Computed values

When PtCoNi<sub>2</sub>Si<sub>2</sub> in P4mm (on the lattice of PtPdNi2Si2) is calculated with optB88-vdW, the calculated E<sub>g</sub> is 0.0 eV.
When HfPt<sub>3</sub>S<sub>8</sub> in P-3m1 (+3% biaxial strain in the (0001) plane) is calculated with r²SCAN+D3(BJ), the mean atomic volume is 20 Å^3/atom.
We ran r²SCAN on Mg4NbS4O in Cm and found that its average bond length from O to its 6 closest atoms is 2.310 angstrom and its average bond length from S to its 6 closest atoms is 2.581 angstrom.
We ran PET-OMat-S (machine-learned potential) on HgCPN in P2<sub>1</sub>/m (remark: doubtful: it includes the strain energy of another functional's geometry) and found that its ΔE<sub>mix</sub> vs. P21/c HgCN<sub>2</sub> and P21/c HgCP<sub>2</sub> is -227.4 meV per atom.
We ran HSE on Pd<sub>2</sub>PtAl in P4/mmm and found that its near-Fermi-level density of states (DOS, window half-width ≈ 0.2 eV) is 0.318 states/eV per atom and its Fermi velocity averaged over the Fermi surface is 8.788 10⁵ m/s.
When Ti<sub>3</sub>WRu<sub>4</sub> in P4/mmm is calculated with GGA-PBEsol, the mean atomic volume is 14 Å^3/atom.
When palladosilicide (palladium silicide) is calculated with r²SCAN (remark: without LO-TO splitting), the highest Γ-point phonon frequency is 356 cm-1.
We ran optB88-vdW on cubic BaF2 in Fm-3m (started as fluorite) and found that its calculated smallest valence-to-conduction band gap at the same k-point is 6.687 eV. Experimentally, it has a smallest direct gap of 11.0 eV (fluorite, single crystal, Γ15-Γ1 interband transition, above exciton peak, reflection spectra).
When Ag<sub>2</sub>SnSTe<sub>2</sub> in P3m1 is calculated with GGA-PBEsol, the near-Fermi-level density of states (DOS, window half-width ≈ 0.2 eV) is 0.605 states/eV per atom.
We ran GGA-PBEsol on Al<sub>3</sub>GaSb<sub>2</sub>Bi<sub>2</sub> in Fmm2 and found that its heat of formation is 0.0 eV per atom.
When ScAgZnAl in F-43m (+3% biaxial strain in the (001) plane) is calculated with GGA-PBEsol (remark: without LO-TO splitting), the highest Γ-point phonon frequency is 256 cm-1.
When HfTi<sub>4</sub>NbN<sub>6</sub> in P4/mmm is calculated with PET-OMAD-S (machine-learned potential), the K<sub>0</sub> is 255 GPa.